We ran ωB97X-D3(BJ) on the transition state of the gas-phase ligand exchange Cu(P(CH3)3)(acac) + Zn(C2H5)2 → Cu(P(CH3)3)(C2H5) + Zn(C2H5)(acac) (singlet path; acac: acetylacetonate) and found that its breaking Cu–O bond length is 1.91 Å, its Mayer bond order of the breaking Cu–O bond is 0.43, its breaking Zn–C bond length is 2.04 Å, its Mayer bond order of the breaking Zn–C bond is 0.82, its length of the forming Cu–C bond is 2.68 Å and its Mayer bond order between the bond-forming Cu and C atoms is 0.11.